compound, method, remark, result
amorphous Ta53Ti47 oxide, r²SCAN with HSE06's shift, a learned potential made the glass, calculated Tauc band gap 4.266 eV; index of refraction at 633 nm 2.223
"amorphous In2O3-ZnO-WO3 (32.1 mol% ZnO and 15.3 mol% WO3, balance In2O3)", r²SCAN with HSE06's shift, a learned potential made the glass, calculated Tauc band gap 2.604 eV; index of refraction at 633 nm 2.106
amorphous Hf0.58Al0.42OxNy (N/(N+O) = 0.43), r²SCAN with HSE06's shift, a learned potential made the glass, calculated Tauc band gap 3.632 eV; index of refraction at 633 nm 2.239
amorphous Ta2O5-doped TeO2 (5.3 mol% Ta2O5), r²SCAN with HSE06's shift, a learned potential made the glass, calculated Tauc band gap 3.669 eV; index of refraction at 633 nm 2.221
"amorphous TiO2-Al2O3-GeO2 (17.6 mol% Al2O3 and 16.5 mol% GeO2, balance TiO2)", r²SCAN with HSE06's shift, a learned potential made the glass, calculated Tauc band gap 4.155 eV; index of refraction at 633 nm 2.117
amorphous Sb23Sn9Te68, r²SCAN with HSE06's shift, "a learned potential made the glass; this method failed a lab check: Tauc gap, between like materials", calculated Tauc band gap 0.250 eV
amorphous Hf80Si20 oxide, r²SCAN with HSE06's shift, a learned potential made the glass, calculated Tauc band gap 5.737 eV; index of refraction at 633 nm 1.981
amorphous Ge43Te34Sb23, r²SCAN with HSE06's shift, "a learned potential made the glass; this method failed a lab check: Tauc gap, between like materials", calculated Tauc band gap 0.225 eV
amorphous Ga27Sb10Ge8Te55, r²SCAN with HSE06's shift, "a learned potential made the glass; this method failed a lab check: Tauc gap, between like materials", calculated Tauc band gap 0.704 eV
"amorphous B2O3-Al2O3-SiO2 (24.6 mol% SiO2 and 19.3 mol% Al2O3, balance B2O3)", r²SCAN with HSE06's shift, a learned potential made the glass, calculated Tauc band gap 7.405 eV; index of refraction at 633 nm 1.491
amorphous Si0.9Ge0.1O2, r²SCAN with HSE06's shift, a learned potential made the glass, calculated Tauc band gap 6.733 eV; index of refraction at 633 nm 1.463
"amorphous HfO2-Ta2O5-La2O3 (18.2 mol% Ta2O5 and 11.7 mol% La2O3, balance HfO2)", r²SCAN with HSE06's shift, a learned potential made the glass, calculated Tauc band gap 5.045 eV; index of refraction at 633 nm 2.087
"amorphous Al2O3-SiO2-Y2O3 (30.5 mol% SiO2 and 5.9 mol% Y2O3, balance Al2O3)", r²SCAN with HSE06's shift, a learned potential made the glass, calculated Tauc band gap 6.057 eV; index of refraction at 633 nm 1.667
"amorphous ZrO2-Ta2O5 (29.9 mol% Ta2O5, balance ZrO2)", r²SCAN with HSE06's shift, a learned potential made the glass, calculated Tauc band gap 4.819 eV; index of refraction at 633 nm 2.175
amorphous Se52Sb48, r²SCAN with HSE06's shift, "a learned potential made the glass; this method failed a lab check: Tauc gap, between like materials", calculated Tauc band gap 0.997 eV
"amorphous TiO2-ZrO2-SiO2-Nb2O5 (30.4 mol% ZrO2, 28.3 mol% SiO2 and 8.7 mol% Nb2O5, balance TiO2)", r²SCAN with HSE06's shift, a learned potential made the glass, calculated Tauc band gap 4.411 eV; index of refraction at 633 nm 2.040
amorphous Se68As25Sn7, r²SCAN with HSE06's shift, "a learned potential made the glass; this method failed a lab check: Tauc gap, between like materials", calculated Tauc band gap 1.503 eV
"amorphous Al2O3-Y2O3-HfO2 (36.1 mol% HfO2 and 23.8 mol% Y2O3, balance Al2O3)", r²SCAN with HSE06's shift, a learned potential made the glass, calculated Tauc band gap 5.842 eV; index of refraction at 633 nm 1.865
amorphous Te44Ge32As24, r²SCAN with HSE06's shift, "a learned potential made the glass; this method failed a lab check: Tauc gap, between like materials", calculated Tauc band gap 0.524 eV
amorphous Hf56Al35La9 oxide, r²SCAN with HSE06's shift, a learned potential made the glass, calculated Tauc band gap 5.624 eV; index of refraction at 633 nm 1.966
amorphous Zr0.58Hf0.3La0.12OxNy (N/(N+O) = 0.27), r²SCAN with HSE06's shift, a learned potential made the glass, calculated Tauc band gap 3.455 eV; index of refraction at 633 nm 2.365
"amorphous SnO2-MgO-ZnO-WO3 (23 mol% MgO, 16 mol% ZnO and 5 mol% WO3, balance SnO2)", r²SCAN with HSE06's shift, a learned potential made the glass, calculated Tauc band gap 3.112 eV; index of refraction at 633 nm 1.988
amorphous Si91Al9 oxynitride with 47% N, r²SCAN with HSE06's shift, a learned potential made the glass, calculated Tauc band gap 5.219 eV; index of refraction at 633 nm 1.761
amorphous Te62Sb31Se7, r²SCAN with HSE06's shift, "a learned potential made the glass; this method failed a lab check: Tauc gap, between like materials", calculated Tauc band gap 0.589 eV
amorphous La0.68Sc0.32O1.5, r²SCAN with HSE06's shift, a learned potential made the glass, calculated Tauc band gap 5.117 eV; index of refraction at 633 nm 2.082
amorphous Al0.83Hf0.17OxNy (N/(N+O) = 0.28), r²SCAN with HSE06's shift, a learned potential made the glass, calculated Tauc band gap 4.449 eV; index of refraction at 633 nm 1.908
amorphous Ti0.35Zr0.33Si0.32O2, r²SCAN with HSE06's shift, a learned potential made the glass, calculated Tauc band gap 4.449 eV; index of refraction at 633 nm 2.009
amorphous Sb50S28Te22, r²SCAN with HSE06's shift, "a learned potential made the glass; this method failed a lab check: Tauc gap, between like materials", calculated Tauc band gap 0.791 eV
"amorphous SiO2-GeO2-SrO (25 mol% GeO2 and 24 mol% SrO, balance SiO2)", r²SCAN with HSE06's shift, a learned potential made the glass, calculated Tauc band gap 5.410 eV; index of refraction at 633 nm 1.593
amorphous Se48Ag18Ge17Sb17, r²SCAN with HSE06's shift, "a learned potential made the glass; this method failed a lab check: Tauc gap, between like materials", calculated Tauc band gap 1.009 eV
amorphous Zr41La30Hf21Sr8 oxide, r²SCAN with HSE06's shift, a learned potential made the glass, calculated Tauc band gap 5.208 eV; index of refraction at 633 nm 2.086
"amorphous SnO2-Al2O3-ZnO (25 mol% ZnO and 13.6 mol% Al2O3, balance SnO2)", r²SCAN with HSE06's shift, a learned potential made the glass, calculated Tauc band gap 2.694 eV; index of refraction at 633 nm 1.982